formula; space group; system; method; remark; result
MnFe4Ni15; P4/mmm; Mo_Fe (site 1 of 2), doped with 12.5% molybdenum; r²SCAN; -; "lattice constant a 3.530 Å; lattice constant c 17.67 Å; mean distance from the doped site to its 12 nearest neighbours 2.513 Å; change in volume per atom 0.927 %"
FrMnBr3; P63/mmc; -; r²SCAN; not the ground state; "lattice constant a 7.778 Å; lattice constant c 6.542 Å"